Calculated properties

Ti2InN (space group P6_3/mmc) by r2SCAN => resistivity–mean free path product along the worst axis 18.0 ×10⁻¹⁶ Ω m²
La2AgAl2 (space group C2/m) by r2SCAN => resistivity–mean free path product along the worst axis 30.9 ×10⁻¹⁶ Ω m²
Tc2Ru5Ir (space group Amm2) by r2SCAN => resistivity–mean free path product along the worst axis 9.34 ×10⁻¹⁶ Ω m²
Ni2AuZn3 (space group P4/mmm) by r2SCAN => resistivity–mean free path product along the worst axis 10.6 ×10⁻¹⁶ Ω m²
Hf2MoAl (space group P4/mmm) by r2SCAN => resistivity–mean free path product along the worst axis 18.4 ×10⁻¹⁶ Ω m²
Y3Ni19B10 (space group C2/m) by r2SCAN => resistivity–mean free path product along the worst axis 26.7 ×10⁻¹⁶ Ω m²
LaZn5Al7 (space group Imm2) by r2SCAN => resistivity–mean free path product along the worst axis 12.6 ×10⁻¹⁶ Ω m²
Y2V4Fe3C3 (space group C2/c) by r2SCAN => resistivity–mean free path product along the worst axis 36.0 ×10⁻¹⁶ Ω m², spin polarization of the current 28 %
LaHf2N3 (space group P-3m1) by r2SCAN => resistivity–mean free path product along the worst axis 19.3 ×10⁻¹⁶ Ω m²
Ba8RhPd5 (space group I-4) by r2SCAN => resistivity–mean free path product along the worst axis 35.6 ×10⁻¹⁶ Ω m²
YRhZn (space group Pnma) by r2SCAN => resistivity–mean free path product along the worst axis 27.3 ×10⁻¹⁶ Ω m²
La4NiPt3 (space group Pmm2) by r2SCAN => resistivity–mean free path product along the worst axis 19.9 ×10⁻¹⁶ Ω m²